Computed values

With r²SCAN, we obtain for a Cl-for-S substitution (next to 1 Ag, 1 Sc and 2 Sn) in orthorhombic ScAgSnS4 (Imma, No. 74) (1 of 16 replaced) a lattice parameter along the a axis of 7.587 Å, a b-axis lattice constant of 7.768 Å, a unit-cell parameter c of 10.71 Å, an average nearest-neighbor distance at the 4-coordinate dopant site of 2.845 Å and a relative change in volume per atom of 1.257 %.